Simulation summary

crystal; system; method; remark; shortest axis of the pseudocubic unit cell [Å]; pseudocubic lattice parameter b_pc, with a_pc ≤ b_pc ≤ c_pc [Å]; longest pseudocubic lattice constant [Å]
P21/c ZrO2 with 3.12% of the cations replaced by Gd and 3.12% by Nb; unstressed, disorder represented by a single Zr30GdNbO64 quasirandom cell; r²SCAN; not checked against measurements; 5.159; 5.232; 5.334
monoclinic (P21/c) ZrO2 with In on 6.25% of the cation sites and compensating vacancies on 1.56% of the O sites; stress-free, one quasi-random Zr30In2O63 cell; LDA; not checked against measurements; 5.097; 5.177; 5.254
antipolar orthorhombic Pbca HfO2 with an ytterbium cation fraction of 6.25% and a compensating oxygen-vacancy concentration of 1.56% of O sites; unstressed, disorder represented by a single Hf30Yb2O63 quasirandom cell; r²SCAN; not checked against measurements; 5.019; 5.088; 5.240
P21/c monoclinic phase of ZrO2 with Mg dopants at 3.12% of cation sites and charge-neutralizing O vacancies at 1.56% of sites; film constrained in plane to the (111) net of the polar phase, biaxially strained by 0%, own lowest-energy orientation, alloy modeled by one Zr31MgO63 SQS; r2SCAN+rVV10; "not checked against measurements; the monoclinic phase is strongly distorted"; 5.096; 5.183; 5.378
antipolar orthorhombic Pbca Hf0.5Zr0.5O2 with a magnesium cation fraction of 3.12% and a compensating oxygen-vacancy concentration of 1.56% of O sites; film constrained in plane to the (001) net of the polar phase, biaxially strained by -3%, own lowest-energy orientation, alloy modeled by one Zr16Hf15MgO63 SQS; r2SCAN+rVV10; not checked against measurements; 4.887; 5.084; 5.282
Hf0.5Zr0.5O2 with the monoclinic P21/c structure and 6.25% cationic substitution by Ti; film constrained in plane to the (111) net of the polar phase, biaxially strained by +2%, own lowest-energy orientation, alloy modeled by one Hf15Zr15Ti2O64 SQS; r²SCAN; not checked against measurements; 4.951; 5.127; 5.311
P21/c HfO2 with 6.25% of the cations replaced by Al and 6.25% by Nb; unstressed, disorder represented by a single Hf28Al2Nb2O64 quasirandom cell; HSE06; not checked against measurements; 5.095; 5.121; 5.300
Hf0.5Zr0.5O2 with the monoclinic P21/c structure and 12.5% cationic substitution by Sn; unstressed, disorder represented by a single Hf14Zr14Sn4O64 quasirandom cell; LDA; not checked against measurements; 5.066; 5.152; 5.238
P21/c monoclinic phase of Hf0.5Zr0.5O2 with La dopants at 12.5% of cation sites and charge-neutralizing O vacancies at 3.12% of sites; unstressed, disorder represented by a single Hf14Zr14La4O62 quasirandom cell; LDA; not checked against measurements; 5.150; 5.206; 5.280
antipolar orthorhombic (Pbca) ZrO2 with Al on 3.12% of the cation sites and Ta on 3.12% of the cation sites; stress-free, one quasi-random Zr30AlTaO64 cell; PBEsol; not checked against measurements; 5.009; 5.058; 5.228
P21/c ZrO2 with 6.25% of the cations replaced by Sc and 3.12% by Mo; unstressed, disorder represented by a single Zr29Sc2MoO64 quasirandom cell; r2SCAN+rVV10; not checked against measurements; 5.117; 5.220; 5.283
tetragonal P42/nmc ZrO2 with La substituting 12.5% of the cation sites and charge-compensating vacancies on 3.12% of the O sites; film constrained in plane to the (111) net of the polar phase, biaxially strained by +2%, own lowest-energy orientation, alloy modeled by one Zr28La4O62 SQS; r²SCAN; "not checked against measurements; the tetragonal cell is distorted, and is tetragonal only on average"; 5.216; 5.219; 5.294